Crystal, Symmetry, Case, Theory, Remark, Result
monoclinic tantalum vanadium sulfide Ta2V3S8, C2/m, -, DFT (r2SCAN), the magnetic order is undecided, largest atomic moment 1.94 μB; magnetisation 0.15 T; lead of parallel spins over the best other order -84 meV per magnetic atom
tetragonal Tm2O2Te, I4/mmm, -, hybrid DFT (HSE06), 4f levels left out, calculated band gap 1.38 eV
rhombohedral titanium platinum carbide Ti3Pt2C2, R-3m, -, DFT (r2SCAN), -, density 10.48 g/cm³; energy above competing phases 93 meV/atom; cohesive energy 6.70 eV/atom; states at Fermi level 0.38 per eV per atom
hexagonal Au17Zr36C18P, P-6m2, -, DFT (r2SCAN), -, density 9.36 g/cm³; energy above competing phases 82 meV/atom; cohesive energy 6.38 eV/atom; states at Fermi level 0.75 per eV per atom
orthorhombic yttrium tungsten boride YWB4, Pbam, -, DFT (r2SCAN), -, density 8.25 g/cm³; energy above competing phases -44 meV/atom; cohesive energy 6.78 eV/atom
TiGe2O6, C2/c, -, hybrid DFT (HSE06), -, calculated least direct gap 5.27 eV; calculated band gap with spin-orbit coupling 5.21 eV; density 4.14 g/cm³; energy above competing phases 26 meV/atom
Ti2TcFe, P4/mmm, (110) surface, DFT (r2SCAN), -, surface energy 2.46 J/m2
tetragonal Mg11As4Se5, I-4m2, -, DFT (r2SCAN), -, density 3.19 g/cm³; energy above competing phases 34 meV/atom; cohesive energy 3.25 eV/atom